Computed values

According to vdW-DF-cx, Se substituting for Ta (site 2 of 2) in 6R-TaS2 in R3m (1 in 8) (remark: doubtful: it includes the strain energy of another functional's geometry) has an energy of substitution of 5.02 eV.
According to AM05, Ge substituting for Ga in MnAu2Ga in Fm-3m (1 in 8) (remark: doubtful: it includes the strain energy of another functional's geometry) has an energy of substitution of 0.63 eV.
According to r2SCAN+D3(BJ), P substituting for Te (5-fold site) in TaCoTe2 in P21/c (1 in 16) has an energy of substitution of -0.32 eV.
At the MACE-MPA-0 (machine-learned potential) level, manganese replacing niobium (MnNb) in TiTa$_{6}$Nb$_{2}$ in P$\bar{3}$m1 (substitution level 1/8) shows an energy of substitution of -0.15 eV.
At the PBEsol level, sodium replacing tantalum (NaTa) in A15 Ta$_{3}$Sn (substitution level 1/24) shows an energy of substitution of 2.27 eV.
At the PBEsol level, beryllium replacing aluminum (BeAl) in Ga$_{3}$AlP$_{2}$As$_{2}$ in P$\bar{4}$m2 (substitution level 1/4) shows an energy of substitution of 1.08 eV.
At the HSE06 level, gadolinium replacing titanium (GdTi) in C54-TiSi$_{2}$ (substitution level 1/12) (remark: doubtful: it includes the strain energy of another functional's geometry) shows an energy of substitution of 2.85 eV.
According to HSE06, Pt substituting for Ir in V2Ru3Ir3 in P-6m2 (1 in 9) has an energy of substitution of -0.12 eV.
At the r²SCAN level, copper replacing bismuth (CuBi) (7-fold site) in beta-BiNbO$_{4}$ (substitution level 1/4) shows an energy of substitution of 2.88 eV.
At the WC level, iridium replacing copper (IrCu) (site 1 of 2) in kesterite Cu$_{2}$ZnSnSe$_{4}$ in I$\bar{4}$ (substitution level 1/10) (remark: doubtful: it includes the strain energy of another functional's geometry) shows an energy of substitution of 2.43 eV.
According to PET-OMat-S (machine-learned potential), Mo substituting for Hf in HfPdCuGa in F-43m (1 in 8) has an energy of substitution of 2.37 eV.
According to PBEsol, Zn substituting for In in LaCuIn in P31m (1 in 9) has an energy of substitution of 0.57 eV.
At the HSE06+D3(BJ) level, Bi substituting for Ti in ZrTiSe4 in P2/m (1 in 4) (remark: doubtful: it includes the strain energy of another functional's geometry) shows an energy of substitution of 3.60 eV.
According to HSE06, germanium replacing phosphorus (GeP) (site 1 of 6) in In$_{4}$Ga$_{3}$P$_{6}$As in R3m (substitution level 1/18) (remark: doubtful: it includes the strain energy of another functional's geometry) has an energy of substitution of 1.55 eV.
At the r²SCAN level, Pb substituting for Y in scheelite-type YVO4 in I41/a (1 in 8) (remark: doubtful: it includes the strain energy of another functional's geometry) shows an energy of substitution of 8.40 eV.
At the r2SCAN-L level, molybdenum replacing germanium (MoGe) (6-fold site) in Ge$_{3}$N$_{4}$ in I4$_{1}$/amd (substitution level 1/12) (remark: doubtful: it includes the strain energy of another functional's geometry) shows an energy of substitution of 0.59 eV.